HSE06 on r2SCAN geometries run on amorphous mixed oxide of indium, gallium and zinc in the atomic proportions 3:1:2, O atom (bonded to 3 In and 1 Zn; 3.95 Å from the defect) at interstitial H (charge +1; as a hydroxyl; nearest metals Zn at 2.4 Å, Zn at 2.5 Å, Zn at 2.7 Å, Zn at 2.8 Å and Ga at 3.1 Å) (remark: such values missed their lab check; a learned potential made the glass) finished: ¹⁷O quadrupole coupling constant (C_Q) = -1.82 MHz
r2SCAN with semicore states run on amorphous mixed oxide of indium, gallium and zinc in the atomic proportions 1:4:1, O atom (bonded to 2 Ga and 1 Zn at 1.86 to 2.00 Å), melt-quench model no. 6, without defects (remark: such values missed their lab check; a learned potential made the glass) finished: ¹⁷O quadrupole coupling constant (C_Q) = 4.99 MHz
LAK on r2SCAN geometries run on amorphous oxide of In and Ga in the atomic ratio 1:1, O atom (bonded to 3 Ga at 1.90 to 1.98 Å), melt-quench model no. 6, without defects (remark: such values missed their lab check; a learned potential made the glass) finished: ¹⁷O quadrupole coupling constant (C_Q) = 3.61 MHz
r2SCAN run on amorphous mixed oxide of indium, gallium and zinc in the atomic proportions 3:2:1, O atom (bonded to 3 In; 3.69 Å from the defect) at an O vacancy holding one H (charge +1; as H on metal; the missing O was bonded to 2 In, 1 Ga and 1 Zn; nearest metals Ga at 1.9 Å, Zn at 2.1 Å, In at 2.3 Å, In at 2.7 Å and In at 3.2 Å) (remark: such values missed their lab check; a learned potential made the glass) finished: ¹⁷O quadrupole coupling constant (C_Q) = 5.16 MHz, ηQ = 0.45
LAK on r2SCAN geometries run on amorphous mixed oxide of indium, gallium and zinc in the atomic proportions 1:3:2, O atom (bonded to 3 Ga; 2.95 Å from the defect) at an O vacancy holding one H (charge +1; as H on metal; the missing O was bonded to 3 Ga; nearest metals Ga at 1.8 Å, Ga at 1.8 Å, Ga at 3.3 Å, Ga at 3.4 Å and Ga at 3.4 Å) (remark: such values missed their lab check; a learned potential made the glass) finished: ¹⁷O quadrupole coupling constant (C_Q) = 5.07 MHz
r2SCAN with semicore states run on amorphous oxide of Ga and Zn in the atomic ratio 5:1, O atom (bonded to 3 Ga at 1.86 to 1.96 Å), melt-quench model no. 7, without defects (remark: such values missed their lab check; a learned potential made the glass) finished: ¹⁷O quadrupole coupling constant (C_Q) = 6.98 MHz
HSE06 on r2SCAN geometries run on amorphous mixed oxide of indium, gallium and zinc in the atomic proportions 3:1:1, O atom (bonded to 2 Ga; to 2 In and 1 Ga without the defect; 3.73 Å from the defect) at interstitial H (charge -1; as a hydroxyl; nearest metals Zn at 2.4 Å, Zn at 2.7 Å, In at 2.7 Å, In at 2.9 Å and In at 2.9 Å) (remark: such values missed their lab check; a learned potential made the glass; metals trap two of the electrons, and in HSE06 such forms are almost never as stable as charge +1; includes a lasting rearrangement of the glass) finished: ¹⁷O quadrupole coupling constant (C_Q) = -4.71 MHz
r2SCAN run on In2O3 with an amorphous structure, O atom (bonded to 4 In; 3.69 Å from the defect) at interstitial H (charge +1; as a hydroxyl; nearest metals In at 2.6 Å, In at 2.6 Å, In at 2.6 Å, In at 2.7 Å and In at 2.8 Å) (remark: such values missed their lab check; a learned potential made the glass) finished: ¹⁷O quadrupole coupling constant (C_Q) = -0.80 MHz, ηQ = 0.67
r2SCAN run on amorphous oxide of Ga and Zn in the atomic ratio 1:1, O atom (bonded to 3 Ga; 2.67 Å from the defect) at an O vacancy holding two H (charge 0; as two H on metals; the missing O was bonded to 2 Ga and 1 Zn; nearest metals Ga at 1.8 Å, Ga at 2.1 Å, Zn at 2.1 Å, Ga at 3.5 Å and Zn at 3.7 Å) (remark: such values missed their lab check; a learned potential made the glass) finished: ¹⁷O quadrupole coupling constant (C_Q) = 4.64 MHz, ηQ = 0.42
LAK on r2SCAN geometries run on amorphous mixed oxide of indium, gallium and zinc in the atomic proportions 1:3:6, O atom (bonded to 1 In, 1 Ga and 1 Zn; 2.90 Å from the defect) at an O vacancy holding one H (charge +1; as H on metal; the missing O was bonded to 1 Ga and 3 Zn; nearest metals Zn at 1.7 Å, Zn at 2.1 Å, Ga at 2.7 Å, Zn at 2.7 Å and Ga at 3.5 Å) (remark: such values missed their lab check; a learned potential made the glass) finished: ¹⁷O quadrupole coupling constant (C_Q) = 4.77 MHz
r2SCAN run on amorphous oxide of In and Zn in the atomic ratio 2:1, O atom (bonded to 2 In and 2 Zn; 3.19 Å from the defect) at interstitial H (charge -1; as H on metal; nearest metals In at 1.8 Å, In at 1.9 Å, In at 3.0 Å, In at 3.4 Å and Zn at 3.7 Å) (remark: such values missed their lab check; a learned potential made the glass; usually not the lowest form at this charge; includes a lasting rearrangement of the glass) finished: ¹⁷O quadrupole coupling constant (C_Q) = 1.63 MHz, ηQ = 0.46
r2SCAN run on amorphous In-Ga oxide (In:Ga = 2:1), O atom (bonded to 3 In and 1 Ga; 3.88 Å from the defect) at an O vacancy with one H 4.3 Å away (charge -1; as H on metal; the missing O was bonded to 2 In and 1 Ga; the metals nearest to the vacant site are In at 1.8 Å, In at 2.0 Å, In at 2.2 Å, In at 2.3 Å and In at 3.8 Å) (remark: such values missed their lab check; a learned potential made the glass; it may ionize in a larger cell; metals trap two of the electrons, and in HSE06 such forms are almost never as stable as charge +1) finished: ¹⁷O quadrupole coupling constant (C_Q) = 2.10 MHz, ηQ = 0.80
HSE06 on r2SCAN geometries run on amorphous mixed oxide of indium, gallium and zinc in the atomic proportions 2:1:3, O atom (bonded to 3 Zn; 3.56 Å from the defect) at interstitial H (charge +1; as a hydroxyl; nearest metals Zn at 2.2 Å, Zn at 2.4 Å, Zn at 2.4 Å, Zn at 2.5 Å and Zn at 3.2 Å) (remark: such values missed their lab check; a learned potential made the glass; includes a lasting rearrangement of the glass) finished: ¹⁷O quadrupole coupling constant (C_Q) = 4.82 MHz
r2SCAN run on amorphous mixed oxide of indium, gallium and zinc in the atomic proportions 2:3:1, O atom (bonded to 2 In and 1 Ga; 2.57 Å from the defect) at an O vacancy with one H 5.5 Å away (charge +1; as H on metal; the missing O was bonded to 1 In and 2 Ga; the metals nearest to the vacant site are Ga at 1.8 Å, Ga at 2.1 Å, In at 2.3 Å, Ga at 2.8 Å and Ga at 3.3 Å) (remark: such values missed their lab check; a learned potential made the glass) finished: ¹⁷O quadrupole coupling constant (C_Q) = 4.07 MHz, ηQ = 0.41
HSE06 on r2SCAN geometries run on amorphous In-Ga oxide (In:Ga = 1:2), O atom (bonded to 1 In and 2 Ga; 3.11 Å from the defect) at an O vacancy (charge 0; the missing O was bonded to 1 In and 2 Ga; nearest metals Ga at 1.5 Å, In at 1.5 Å, Ga at 2.5 Å, Ga at 3.3 Å and In at 3.4 Å) (remark: such values missed their lab check; a learned potential made the glass) finished: ¹⁷O quadrupole coupling constant (C_Q) = 5.78 MHz
HSE06 on r2SCAN geometries run on amorphous InGaZnO4 (cooled at 270 K/ps), O atom (bonded to 1 In, 1 Ga and 2 Zn; 2.87 Å from the defect) at an O vacancy holding one H (charge -1; as H on metal; the missing O was bonded to 1 In, 1 Ga and 2 Zn; nearest metals Ga at 1.7 Å, Zn at 1.9 Å, In at 2.1 Å, Zn at 2.2 Å and Zn at 3.4 Å) (remark: such values missed their lab check; a learned potential made the glass; metals trap two of the electrons, and in HSE06 such forms are almost never as stable as charge +1) finished: ¹⁷O quadrupole coupling constant (C_Q) = 3.36 MHz